Task: estimate the transition-state theory on ωB97M-V//r²SCAN+rVV10 result for the reaction O-H* + Hf(MeCp)2Me2 → O-Hf(MeCp)Me2* + MeCpH (Hf(MeCp)2Me2 = dimethylbis(methylcyclopentadienyl)hafnium) on β-Si3N4(0001) with 6.0 OH and 6.0 NH per nm² (1.50 nm² cell, gas at 10 Pa) (remark: r2SCAN+rVV10 missed its lab check on sticking probabilities; a lower path may exist; the slab has a lower form; with estimated vibrations).
Answer: log10 of the rate constant of the reaction from the adsorbed state in s⁻¹ (250 °C) -5.0

Q: What does transition-state theory on optB88-vdW//r²SCAN+rVV10 give for the reaction Ru(PhEt)(Et-chd) → Ru(PhEt)* + Et-chd (Ru(PhEt)(Et-chd) = (1-ethyl-1,4-cyclohexadiene)(ethylbenzene)ruthenium) at a full inhibitor layer of bis(dimethylamino)dimethylsilane (bound by SiMe2(NMe2)2 + H* → SiC4H12N* + C2H7N; 2.1 per nm²), less one molecule per cell, on amorphous SiO2 with 4.1 OH per nm² (1.45 nm² cell, gas at 10 Pa) (remark: not checked against measurements; from a constrained structure, not a true saddle; one patch of a glass that a learned potential made; the constraint may raise the top; the products lie above the transition state; the reference layer relaxed to a lower form; the slab has a lower form; with estimated vibrations)?
A: The log10 of the rate constant of the reaction from the adsorbed state in s⁻¹ (250 °C) is -16.2.

Task: estimate the transition-state theory on rev-vdW-DF2//r²SCAN+rVV10 result for the reaction Hf(NMe2)4 → Hf(NMe2)3* + NMe2* (Hf(NMe2)4 = tetrakis(dimethylamido)hafnium) on amorphous MoO3 with 4.1 OH per nm² (a model of molybdenum's native oxide) (1.46 nm² cell, gas at 10 Pa) (remark: this method missed its lab check on sticking probabilities; an electron probably moves on adsorption; from a constrained structure, not a true saddle; one patch of a glass that a learned potential made; with estimated vibrations).
Answer: log10 of the rate constant of the reaction from the adsorbed state in s⁻¹ (250 °C) 5.5

Q: What does transition-state theory on optB88-vdW//r²SCAN+rVV10 give for the reaction Ru(tmm)(CO)3 → Ru(tmm)(CO)2* + CO (Ru(tmm)(CO)3 = tricarbonyl(trimethylenemethane)ruthenium) at a full inhibitor layer of acetic acid (bound by AcOH + OH* → C2H3O2* + H2O; 5.7 per nm²), less one molecule per cell, on OH-covered wurtzite CoO(0001) (5.7 bridging OH/nm²) as a model for the native oxide on Co (at a gas pressure of 10 Pa, in a 1.40 nm² simulation cell) (remark: not checked against measurements; this method nearly closes the oxide's gap; with estimated vibrations)?
A: The log10 of the rate constant of the reaction from the adsorbed state in s⁻¹ (250 °C) is -7.0.

Task: estimate the transition-state theory on optB88-vdW//r²SCAN+rVV10 result for the reaction [C5H4N]* + Mo(PhEt)2 → [C5H4N]Mo(PhEt)* + PhEt (Mo(PhEt)2 = bis(ethylbenzene)molybdenum) at a full inhibitor layer of pyridine (bound by pyridine → C5H4N* + ½ H2; 4.7 per nm²), less one molecule per cell, on bare W(110) (1.48 nm² cell, gas at 10 Pa) (remark: not checked against measurements; from a constrained structure, not a true saddle; the top may be a constrained point on the way into the layer; with estimated vibrations).
Answer: log10 of the rate constant of the reaction from the adsorbed state in s⁻¹ (250 °C) -14.6

Task: estimate the transition-state theory on rev-vdW-DF2//r²SCAN+rVV10 result for the reaction O-[C3H9Si]* + MoCl5 → O-MoCl4* + [C3H9Si]Cl at a full inhibitor layer of (dimethylamino)trimethylsilane (bound by SiMe3(NMe2) + H* → SiC3H9* + C2H7N; 2.5 per nm²) on amorphous Si2N2O slab bearing NH2 (1.7 nm⁻²), OH (3.4 nm⁻²) and NH (3.4 nm⁻²) (at a gas pressure of 10 Pa, in a 1.18 nm² simulation cell) (remark: not checked against measurements; from a constrained structure, not a true saddle; its edge-sharing tetrahedra may be unusually reactive; one patch of a glass that a learned potential made; the slab has a lower form; with estimated vibrations).
Answer: log10 of the rate constant of the reaction from the adsorbed state in s⁻¹ (400 °C) -5.0

Q: What does transition-state theory on rev-vdW-DF2//r²SCAN+rVV10 give for the reaction [C6H17N2Si]* + MoCp2H2 → H* + [C6H17N2Si]MoH(C5H5)2* (MoCp2H2 = bis(cyclopentadienyl)dihydridomolybdenum) at a full inhibitor layer of bis(dimethylamino)dimethylsilane (bound by SiMe2(NMe2)2 → SiC6H17N2* + ½ H2; 2.0 per nm²) on bare (110) face of molybdenum (at a gas pressure of 10 Pa, in a 1.54 nm² simulation cell) (remark: not checked against measurements; a structure isn't fully relaxed; from a constrained structure, not a true saddle; other bonds change too; with estimated vibrations)?
A: The log10 of the rate constant of the reaction from the adsorbed state in s⁻¹ (250 °C) is -16.9.

Task: estimate the transition-state theory on rev-vdW-DF2//r²SCAN+rVV10 result for the reaction SiMe2(NMe2)2 → SiMe2(NMe2)* + NMe2* (SiMe2(NMe2)2 = bis(dimethylamino)dimethylsilane) on a-HfO2 with a surface OH coverage of 6.7 per nm² (at a gas pressure of 10 Pa, in a 1.19 nm² simulation cell) (remark: this method missed its lab check on sticking probabilities; one patch of a glass that a learned potential made; with estimated vibrations).
Answer: log10 of the rate constant of the reaction from the adsorbed state in s⁻¹ (250 °C) -1.5

Task: estimate the transition-state theory on rev-vdW-DF2//r²SCAN+rVV10 result for the reaction PH2(tBu) → PH(tBu)* + H* (opening one of the surface's Si-Si bonds; PH2(tBu) = (tert-butyl)phosphine) on Si(100)-(2×1), with one Cl on each dimer atom (1.18 nm² cell, gas at 10 Pa) (remark: this method missed its lab check on sticking probabilities; with estimated vibrations).
Answer: log10 of the rate constant of the reaction from the adsorbed state in s⁻¹ (250 °C) -2.2

Task: estimate the transition-state theory on rev-vdW-DF2//r²SCAN+rVV10 result for the reaction Ru(EtCp)(dmpd) → Ru(dmpd)* + EtCp* (Ru(EtCp)(dmpd) = (2,4-dimethylpentadienyl)(ethylcyclopentadienyl)ruthenium) at a full inhibitor layer of butanal (bound by butanal → C4H7O* + ½ H2; 5.6 per nm²), less one molecule per cell, on TiN (100), bare (at a gas pressure of 10 Pa, in a 1.78 nm² simulation cell) (remark: not checked against measurements; a structure isn't fully relaxed; a surface atom is drawn up, over an unknown barrier; from a constrained structure, not a true saddle; its electronic state is in doubt; with estimated vibrations).
Answer: log10 of the rate constant of the reaction from the adsorbed state in s⁻¹ (250 °C) -53.0

Task: estimate the transition-state theory on optB88-vdW//r²SCAN+rVV10 result for the reaction Ru(dmbd)(CO)3 → Ru(dmbd)(CO)2* + CO* (Ru(dmbd)(CO)3 = tricarbonyl(2,3-dimethylbutadiene)ruthenium) at a full inhibitor layer of acetic acid (bound by AcOH → C2H3O2* + ½ H2; 6.7 per nm²), less one molecule per cell, on bare (111) face of copper (at a gas pressure of 10 Pa, in a 1.48 nm² simulation cell) (remark: not checked against measurements; a higher saddle may lie on the way; a surface atom is drawn up, over an unknown barrier; an unconfirmed saddle; with estimated vibrations).
Answer: log10 of the rate constant of the reaction from the adsorbed state in s⁻¹ (250 °C) -10.5

Q: What does transition-state theory on optB88-vdW//r²SCAN+rVV10 give for the reaction Hf(OiPr)4 → Hf(OiPr)3* + OiPr* (with further changes of bonds; Hf(OiPr)4 = tetraisopropoxohafnium) on bare TiSi2(001) in the C54 phase (at a gas pressure of 10 Pa, in a 1.57 nm² simulation cell) (remark: r2SCAN+rVV10 missed its lab check on sticking probabilities; a higher saddle may lie on the way; a lower path may exist; includes a rearrangement of the surface; other bonds change too; the slab has a lower form)?
A: The log10 of the rate constant of the reaction from the adsorbed state in s⁻¹ (250 °C) is 5.9.

Task: estimate the transition-state theory on HSE06-D3(BJ)//r²SCAN+rVV10 result for the reaction O-H* + Ru(EtCp)2 → O-Ru(EtCp)* + EtCpH (Ru(EtCp)2 = bis(ethylcyclopentadienyl)ruthenium) at a full inhibitor layer of butanal (bound by butanal + H* → C4H9O*; 3.0 per nm²) on hydroxylated m-ZrO2(-111) surface (4.5 bridging OH/nm²) (at a gas pressure of 10 Pa, in a 1.33 nm² simulation cell) (remark: not checked against measurements; from a constrained structure, not a true saddle; with estimated vibrations).
Answer: log10 of the rate constant of the reaction from the adsorbed state in s⁻¹ (250 °C) -26.7

Q: What does transition-state theory on optB88-vdW//r²SCAN+rVV10 give for the reaction [C2H3O2]H* + Ru(EtCp)2 → [C2H3O2]Ru(EtCp)* + EtCpH (Ru(EtCp)2 = bis(ethylcyclopentadienyl)ruthenium) at a full inhibitor layer of acetic acid (bound by AcOH + OH* → C2H3O2* + H2O; 3.9 per nm²), less one molecule per cell, on a-Ta2O5 with a surface OH coverage of 4.7 per nm² (at a gas pressure of 10 Pa, in a 1.27 nm² simulation cell) (remark: not checked against measurements; from a constrained structure, not a true saddle; one patch of a glass that a learned potential made; the slab has a lower form; with estimated vibrations)?
A: The log10 of the rate constant of the reaction from the adsorbed state in s⁻¹ (250 °C) is -10.1.

Q: What does transition-state theory on HSE06-D3(BJ)//r²SCAN+rVV10 give for the reaction O-[C5H13O2Si]* + MoCl5 → O-MoCl4* + [C5H13O2Si]Cl* at a full inhibitor layer of trimethoxy(propyl)silane (bound by Si(nPr)(OMe)3 + H* → SiC5H13O2* + CH4O; 2.0 per nm²), less one molecule per cell, on a-TiO2 with a surface OH coverage of 4.1 per nm² (at a gas pressure of 10 Pa, in a 1.46 nm² simulation cell) (remark: not checked against measurements; from a constrained structure, not a true saddle; one patch of a glass that a learned potential made; the true top may be higher; with estimated vibrations)?
A: The log10 of the rate constant of the reaction from the adsorbed state in s⁻¹ (400 °C) is 4.1.

Task: estimate the transition-state theory on optB88-vdW//r²SCAN+rVV10 result for the reaction toluidine → C7H8N* + H* (by N-H scission; toluidine = p-toluidine) on bare (0001) face of ruthenium (at a gas pressure of 10 Pa, in a 1.01 nm² simulation cell) (remark: r2SCAN+rVV10 missed its lab check on sticking probabilities; with estimated vibrations).
Answer: log10 of the rate constant of the reaction from the adsorbed state in s⁻¹ (250 °C) 5.9

Task: estimate the transition-state theory on rev-vdW-DF2//r²SCAN+rVV10 result for the reaction HfCp2Cl2 → Hf(C5H5)2Cl* + Cl* (HfCp2Cl2 = dichlorobis(cyclopentadienyl)hafnium) on a-Al2O3 with a surface OH coverage of 7.2 per nm² (at a gas pressure of 10 Pa, in a 1.11 nm² simulation cell) (remark: this method missed its lab check on sticking probabilities; one patch of a glass that a learned potential made; the slab has a lower form).
Answer: log10 of the rate constant of the reaction from the adsorbed state in s⁻¹ (250 °C) 10.9